Calculations on a neutral germanium-on-iridium antisite defect (Ge_Ir) in TiMnIrGe (F-43m) (32-atom supercell) with HSE06 yield a computed largest energy gap near the Fermi level of 0.593 eV, a computed energy gap between occupied and unoccupied states of 0.593 eV, a total magnetic moment per cell of 1 μ_B and a max. atomic spin moment ms of 0.270 μ_B.